amorphous Al2O3 with 7.2 OH per nm², reaction BuCCH → C6H9* + H* (by C-H scission; BuCCH = 1-hexyne), 1.11 nm² cell by rev-vdW-DF2//r2SCAN+rVV10 (remark: r2SCAN+rVV10 missed its lab check on barriers; a lower path may exist; includes a surface proton's move; one patch of a glass that a learned potential made; the slab has a lower form) → barrier height measured from the adsorbed state 1.27 eV
silanol-terminated SiO2(101) in the α-cristobalite structure, αOH = 4.9 OH/nm² (single silanols only), reaction O-H* + SiH3(NSi2H6) → O-SiH3* + disilazane (first ligand exchange), lateral cell area of 1.63 nm² by HSE06-D3(BJ)//r2SCAN+rVV10 (remark: r2SCAN+rVV10 missed its lab check on barriers) → ΔE‡ (from the adsorbed state) 0.87 eV, ETS − E(separated reactants) 0.22 eV, reverse barrier from the adsorbed products 1.26 eV, overall energy barrier including desorption (largest rise from any state to a later one) 0.87 eV